First-principles data

Formula & Symmetry & Case & Theory & Result \\
\hline
4H-AlN & P63mc & - & the study of doping limits (r²SCAN, against HSE06's band edges) & n-type doping limit below the conduction band minimum -0.65 eV; VBM-referenced Fermi energy at the hole-doping limit 0.39 eV \\
Cu2HfO4 & I41/a & (110) surface & r²SCAN+U & surface formation energy 1.64 J m⁻² \\
Y7As3Se6 & C2/m, #12 & - & r²SCAN+rVV10 & theoretical density 5.04 g cm⁻³; ΔE vs. competing phases 42 meV atom⁻¹; cohesive energy (E_coh) 5.50 eV/atom \\
Hf2ZrTa4N8 & P2/m, #10 & - & PBEsol & theoretical density 12.49 g cm⁻³; ΔE vs. competing phases 56 meV atom⁻¹; density of states at the Fermi level 0.07 per eV per atom \\
Na2Se2O5 & P2_1/m, #11 & - & r2SCAN & shear modulus 12 GPa; E 31 GPa \\
HfTi3N2 & Amm2, #38 & - & r2SCAN & calculated band gap E_g 0.00 eV \\
SnV2Br6 & P321, #150 & - & r²SCAN+rVV10 & net magnetization 0.00 Bohr magnetons per atom \\
Y7Ga16Pb(10-11) slab & P6/mmm, #191 & - & r2SCAN & surface formation energy 1.02 J m⁻² \\
B2AsP & P3m1 & - & r²SCAN+rVV10 & mean atomic volume 12.6 Å³/atom \\
HgZnSi2As4 & I-4, #82 & - & r²SCAN+rVV10 & net magnetization 0.00 Bohr magnetons per atom \\
RaPt2 & P6/mmm, #191 & - & r²SCAN+rVV10 & compression modulus 87 GPa \\
Ti5WPt7Ge5Sb2 & P1, #1 & - & r2SCAN & compression modulus 154 GPa \\